{"compound": "SiO2 (amorphous, surface OH: 4.1 nm⁻²)", "system": "band of the C-C stretch of CH3 bonded to C (mixed with the N-C stretch of CH3 bonded to N; one mode per cell) at the reacting site before the step O-H* + O-Hf(NEtMe)3* → (O)2Hf(NEtMe)2* + HNEtMe (earlier: Hf(NEtMe)4 binds at O-H and loses NEtMe as HNEtMe), cell covering 1.5 square nanometres", "method": "PBEsol", "remark": "one small patch, and a learned potential made the glass", "mean length of the stretching bonds [Å]": 1.515}
{"compound": "amorphous Al2O3 with 7.2 OH per 100 Å² of surface", "system": "reaction O-H* + Ru(cymene)(chd) → O-Ru(cymene)(chd·H)* (Ru(cymene)(chd) = (1,3-cyclohexadiene)(p-cymene)ruthenium), cell footprint 1.11 nm²", "method": "HSE06-D3(BJ)//r²SCAN+rVV10", "remark": "r2SCAN+rVV10 missed its lab check on barriers; a lower path may exist; crowded by its periodic images; includes a surface proton's move; one patch of a glass that a learned potential made; the saddle may be that of another motion; the slab has a lower form", "activation barrier (from the adsorbed state) [eV]": 1.11}
{"compound": "β-Si3N4(0001) with 6.0 NH2 and 6.0 NH per nm²", "system": "Ru atom (in C7H9Ru; bonded to 5 C, and to 2 N of the surface) of the adsorbed product of the step N-H* + Ru(EtCp)2 → N-Ru(EtCp)* + EtCpH, coverage 0.67 per nm²", "method": "PBEsol ΔSCF on r²SCAN+rVV10 geometries", "remark": "its lab check passed, but had no case like this; its calibration, in a metal, may not carry over; the product may have lower forms; less sure for a transition metal in a compound", "core-level Ru 3d5/2 binding energy (from the vacuum level of the adsorbate-free surface, calibrated to one measured line) [eV]": 284.07}
{"compound": "Ir2Zn11", "space_group": "I-43m, no. 217", "method": "rev-vdW-DF2", "shortest Ir-Zn distance [Å]": 2.596, "shortest Zn-Zn distance [Å]": 2.592}
{"compound": "V_O near the a-Al2O3/a-InGa3Zn2O8 interface", "system": "site in the amorphous Al2O3 film, 1.9 Å off interface 1, bonds to 2 aluminum and 1 gallium", "method": "HISS", "remark": "one site in one model; a metastable level in HSE06; the same calculation in HSE06 missed its lab check", "transition level above valence band of amorphous InGa3Zn2O8 (+1/0) [eV]": 3.65}
{"compound": "hafnium(IV) silicate (HfSiO4)", "space_group": "I41/amd, no. 141", "system": "B interstitial", "method": "G₀W₀@r²SCAN + r²SCAN relaxation energies", "remark": "a lower state may be missing; the host's gap may be too narrow; not converged with the cell's size; not checked against measurements", "transition level above valence band (+1/-1) [eV]": 5.65}
{"compound": "amorphous InGaZnO4", "system": "Zn atom (neighbours O at 1.97, 1.98, 2.05, 2.25 and 2.29 Å; nearest metal Ga at 2.92 Å), defect-free, quenched sample 4", "method": "r2SCAN", "remark": "not checked against measurements; a learned potential made the glass", "initial-state Zn 1s binding-energy shift (relative to its element's mean in the defect-free film) [eV]": 0.12}
{"compound": "Al", "space_group": "Fm-3m", "system": "Fe on Al's site at the coherent twin boundary on (111)", "method": "r2SCAN", "magnetic moment of Fe (on the site nearest the fault plane) [μB]": 2.33, "magnetic moment of Fe (far from the fault) [μB]": 2.31}
{"compound": "m-ZrO2(-111) hydroxylated with 4.5 bridging OH nm⁻²", "system": "reaction O-H* + Ru(EtCp)(NC4H4) → O-Ru(NC4H4)* + EtCpH (Ru(EtCp)(NC4H4) = (ethylcyclopentadienyl)(pyrrolyl)ruthenium), 1.33 nm² periodic slab, gas held at 10 Pa", "method": "transition-state theory on r²SCAN+rVV10", "remark": "this method missed its lab check on sticking probabilities; a higher saddle may lie on the way; with estimated vibrations", "log10 of the prefactor of the reaction from the adsorbed state in s⁻¹ (250 °C)": 14.1, "log10 of the rate constant of the reaction from the adsorbed state in s⁻¹ (250 °C)": -4.5}
{"compound": "single Co atom adsorbed on Si(111) with a monolayer of Cl (one atop each top-layer Si atom)", "method": "r²SCAN+rVV10", "remark": "this method missed its lab check on barriers; the adatom is metastable, as it's lower once it enters or rearranges the surface; it may sink or react before it hops; it lies within the top layers, so is no ordinary adatom; may depend on the cell and k-mesh", "hopping diffusion barrier in the easiest direction [eV]": 0.623}
{"compound": "elemental rhodium (Rh)", "space_group": "Fm-3m, no. 225", "system": "hop of a single Pt impurity into an adjacent Rh vacancy, jump vector (0, 0.5, 0.5) in fractional coordinates, jump length 2.69 Å", "method": "r²SCAN + a wind-force scattering model", "remark": "this method missed its lab check; the calculated sign isn't robust; its sign is often wrong in transition metals", "electron-wind coefficient K, the wind's effective charge times the resistivity (negative if pushed along the electron flow) (current along the jump) [μΩ cm]": -19}
{"compound": "monoclinic gallium sesquioxide", "system": "substitutional Ba on the Ga site, Wyckoff letter i, multiplicity 4, bonded to 4 O, mean bond length 1.85 Å", "method": "DD-RSH-CAM", "distance from the Ba atom to its nearest neighbour, O (charge +2) [Å]": 2.44, "displacement of the Ba atom from the lattice site (charge +2) [Å]": 1.02, "distance from the Ba atom to its nearest neighbour, O (charge -1) [Å]": 2.30, "displacement of the Ba atom from the lattice site (charge -1) [Å]": 0.08}
{"compound": "interstitial H near the pseudomorphic Al0.25Ga0.75N/GaN(0001) interface", "system": "5.0 Å into the Al0.25Ga0.75N from interface 1, the Ga face, (0001), of GaN against Al0.25Ga0.75N, bonded to 1 N at charge +1, bonded to 1 Al + 2 Ga at charge -1", "method": "r2SCAN", "remark": "one site in one model; the same calculation in HSE06 missed its lab check", "effective correlation energy U (charge 0) [eV]": -1.41}
{"compound": "HfO2/Si(001) interface", "system": "Si atom (bonded to 1 O at 1.70 Å and 2 Si at 2.38 to 2.39 Å; 0.0 Å from the defect's centre; 0.3 Å into the Si from the interface) at a Si dangling bond (backed by two Si and one O) (charge -1; 0.3 Å into the Si from the interface) in a stack", "method": "HSE06 ΔSCF", "remark": "atoms' shifts narrowly missed their lab check; one small model of the interface; the frozen core made Si's shifts 12% too large in test molecules", "core-level Si 2p binding-energy shift (relative to the same atom without the defect) [eV]": -1.46}
{"compound": "cyclo[C(CHCH3)CHCHCHCH] adsorbed on Al-terminated RuAl(100) precovered with 7.4 Al per nm²", "system": "1.07 nm² of surface per periodic cell", "method": "rev-vdW-DF2", "remark": "an adsorbed state may be short-lived", "shortest bond from adsorbate C to surface Al [Å]": 2.10, "longest C-C bond length within the adsorbate [Å]": 1.52}
{"compound": "gaseous ZrO", "system": "name: zirconium monoxide", "method": "ωB97X-D3(BJ)", "remark": "a ground state's spin is unsure", "zero-point energy [eV]": 0.063, "harmonic wavenumber [cm-1]": 1022}
{"compound": "nitrogen incorporated in place of oxygen in an amorphous oxide of In, Ga and Zn in the atomic ratio 1:4:1", "system": "on a threefold-coordinated O site with Ga (1.81, 1.87 Å) and Zn (1.94 Å) neighbors in the pristine host", "method": "HISS", "remark": "a learned potential made the glass; not checked against measurements, and a related check on crystals missed; one site in one model", "transition level below conduction band (+1/-1) [eV]": 1.56, "transition level above valence band (+1/-1) [eV]": 2.43}
{"compound": "elemental ruthenium (Ru)", "space_group": "P63/mmc, no. 194", "system": "argon on the ruthenium site at the prism-plane a-type edge dislocation, b = 1/3⟨11-20⟩, line direction [0001], slip plane (1-100), one defect per 8.5 Å of dislocation line", "method": "PBEsol", "distance from Ar to its nearest atom (in the bulk) [Å]": 2.67, "Löwdin charge of Ar (in the bulk) [e]": 0.39}
{"compound": "wolfram (W)", "space_group": "Im-3m, no. 229", "system": "isolated [111] nanowire with a diameter of 0.94 nm, made, 12-atom repeat unit, axial transport at 300 K", "method": "r2SCAN", "remark": "not checked against measurements", "ballistic conductance (Fermi level shifted by -0.2 eV) [G₀]": 9.47, "ballistic conductance (Fermi level shifted by -0.1 eV) [G₀]": 11.6, "ballistic conductance (Fermi level shifted by +0.1 eV) [G₀]": 10.2, "ballistic conductance (Fermi level shifted by +0.2 eV) [G₀]": 11.5}
{"compound": "HfO2", "space_group": "Pca21", "system": "C on O's site next to Mg on Hf's site, in its lowest form at each charge", "method": "DD-r²SCAN", "remark": "the supercell may bias an open shell's anisotropy; not checked against measurements", "lowest principal value of the elastic dipole (positive if it expands the crystal) (charge +1, Fermi level at the valence band top) [eV]": -6.2, "middle principal value of the elastic dipole (positive if it expands the crystal) (charge +1, Fermi level at the valence band top) [eV]": 3.3, "highest principal value of the elastic dipole (positive if it expands the crystal) (charge +1, Fermi level at the valence band top) [eV]": 9.2}
{"compound": "3C-SiC", "space_group": "F-43m", "system": "B on Si's site, charge -1, no free-carrier scattering, 1e20 defects/cm³", "method": "r²SCAN + T-matrix and Boltzmann transport", "remark": "this method missed its lab check on dopants that give free carriers; the defect's scattering is probably a little low", "reduction of the lattice thermal conductivity at 300 K [%]": 17, "added thermal resistivity at 300 K [m K/kW]": 0.42}
{"compound": "gaseous CF3OCF=CF2", "system": "name: perfluoro(methyl vinyl ether)", "method": "binary-encounter-Bethe (BEB) theory on Hartree-Fock orbitals with an ωB97M-V threshold", "peak total electron-impact ionization cross section [Å²]": 10.7}
{"compound": "PdAl(201) surface", "space_group": "P213, no. 198", "system": "outer planes as cut: Pd/Pd/Al/Al at depths of 0.0/0.2/0.4/0.7 Å", "method": "RPBE//rev-vdW-DF2", "remark": "not checked against measurements", "work function [eV]": 3.97}
{"compound": "threefold-coordinated Si atom with one dangling bond and three Si neighbours, near the interface between Si2N2O and Si(001)", "system": "1.0 Å into the Si from interface 2, total charge 0, reaction: Si• + HF → Si-F + H", "method": "r²SCAN+rVV10 + transition-state theory with a kT/h prefactor", "remark": "one path at one site in one model; a route with other bond changes is lower; the released atom ends up bonded, not free; not checked against measurements", "log10 of the zero-point-corrected forward rate per second (at 125 °C)": 1.9, "log10 of the zero-point-corrected forward rate per second (at 400 °C)": 6.6, "log10 of the zero-point-corrected reverse rate per second (at 125 °C)": -6.3, "log10 of the zero-point-corrected reverse rate per second (at 400 °C)": 1.8}